We ran HSE on Hf on the vanadium site (Hf_V) in monoclinic MgCu2V2O8 (C2/m) (1 in every 4 substituted) (remark: not the ground state) and found that its net spin moment of the cell is 3 μB and its largest spin moment on one atom is 0.721 μB.
We ran r²SCAN on neutral antisite Zn on the Cd sublattice (Zn_Cd) in triclinic ordered Cd0.25Zn0.75Te (P1) (cell size N_atoms = 32) and found that its mean outward shift of the defect site's first shell of neighbours is -0.144 Å and its largest shift of a host atom is 0.157 Å.
When rhombohedral ZnBi2MnO6 (R3) is calculated with HSE, the lattice constant a is 5.534 Å and the lattice constant c is 13.73 Å.
When MgHfPtZn (F-43m) is calculated with GGA-PBEsol (remark: without LO-TO splitting), the top optical phonon is 271 cm⁻¹.
When tetragonal Lu2NiGa (P4/mmm) is calculated with r²SCAN, the density of states within about 0.4 eV of the Fermi level is 0.506 states/eV per atom.
We ran r²SCAN on rhombohedral ScMnNi3Cu3 (R3) and found that its net moment is 0.56 μB per atom.
When a (11-20) film of TiAuAl (roughly 11 angstroms thick) is calculated with HSE, the work function is 4.58 eV.
When monoclinic CaZrAs2O8 (C2/m) is calculated with GGA-PBEsol, the bulk modulus is 56 GPa.
We ran DFT-LDA on infinite-layer CaCuO2 and found that its density of states within about 0.4 eV of the Fermi level is 0.197 states/eV per atom.
We ran GGA-PBEsol on the (010) surface of In2Ga3P2Sb3 (Cm) (6.4 Å film) and found that its surface energy is 0.57 J/m².
When orthorhombic Pt4Sn(001) surface (Imma) (14.7 Å thin film) is calculated with HSE, the calculated band gap is 0.00 eV.
When the (010) surface of PbCdSn2Te4 (C2/m) (6.6 Å film) is calculated with r²SCAN (remark: doubtful: the gap is so narrow that the bands may be crossed or inverted), the calculated smallest direct gap is 0.268 eV.
When tetragonal PtPdNi2Si2 (P4mm) is calculated with LAK, the density of states within about 0.4 eV of the Fermi level is 0.190 states/eV per atom.
We ran HSEsol on a sheet of monoclinic SbS2 (C2/m) (layer count 1) and found that its electron affinity is 3.16 eV.
We ran GGA-PBEsol on a neutral B interstitial in WRuCo2 (P4/mmm) (32-atom cell) and found that its density of states within about 0.4 eV of the Fermi level is 0.787 states/eV per atom, its spin polarisation near the Fermi level is 0.53 %, its net spin moment of the cell is 2.144 μB and its largest spin moment on one atom is 0.266 μB.
When a neutral vacant La site (Va_La) in double perovskite MgLa2GeO6 (30-atom cell, chemical potentials of the pure elements) is calculated with r²SCAN, the defect formation energy is 13.61 eV.
We ran WC on CsPS3 (Immm) and found that its shear modulus (Hill average) is 7.01 GPa.
We ran r²SCAN on a neutral W vacancy (next to 6 Ta and 2 Ti) in TiTa5W6 (C2/m) (24-atom cell, from the pure elements) and found that its defect formation energy is 3.17 eV.
When hexagonal CsH(10-10) surface (P63/mmc) (14.9 Å thin film) is calculated with DFT-LDA, the electron affinity is 0.68 eV.
We ran HSE on monoclinic KICl2(001) surface (C2/c) (13.0 Å thin film) and found that its calculated band gap is 3.52 eV.
We ran GGA-PBEsol on a neutral Se vacancy in YInSe2 (R-3m) (28-atom cell) and found that its calculated widest gap near the Fermi level is 0.492 eV and its calculated gap between filled and empty levels is 0.492 eV.
When monoclinic PtAg3 (C2/m) is calculated with PET-MAD-S 1.6 (machine-learned potential), the shear modulus (Hill average) is 34.22 GPa, the Young's modulus (Hill average) is 93.56 GPa, the Poisson's ratio (Hill average) is 0.367, the longitudinal speed of sound in a polycrystal is 3.558 km/s, the transverse speed of sound in a polycrystal is 1.631 km/s and the elastic Debye temperature is 213.9 K.
We ran r²SCAN on rhombohedral ordered W0.625Mo0.375(10-10) surface (R32) (10.2 Å thin film) and found that its density of states within about 0.2 eV of the Fermi level is 0.783 states/eV per atom.
When monoclinic Al3GaS4Se2 (Cm) is calculated with GGA-PBEsol, the volume is 24.1 Å³ per atom.